CuAl₂SbO₆ (R3, no. 146) by r2SCAN+rVV10 => magnetic moment 0.00 μB/atom